Calculated properties

- Y2Cu2Sn2Se5S [P1]: BEEF-vdW (remark: doubtful: this method may have relaxed the cell to another structure than the given one) electron effective mass m* 0.56 mₑ
- HgZn₃SeTe₃ [Amm2]: r2SCAN+D4+SOC electron effective mass m* 0.09 mₑ
- LiNb3O8 [C2/c]: r2SCAN+D3(BJ) electron effective mass m* 1.53 mₑ
- InGaAlN3 [Cm]: DFT (PBEsol) electron effective mass m* 0.16 mₑ
- KSePS [Cc]: HSE06 hybrid DFT electron effective mass m* 1.12 mₑ
- Rb4HCl3 [Cmmm]: r2SCAN meta-GGA (remark: doubtful) electron effective mass m* 0.93 mₑ
- BaPbZr2O6 [Imm2]: DFT (PBEsol) electron effective mass m* 0.58 mₑ
- KLiTe [Pnma]: r2SCAN meta-GGA electron effective mass m* 0.26 mₑ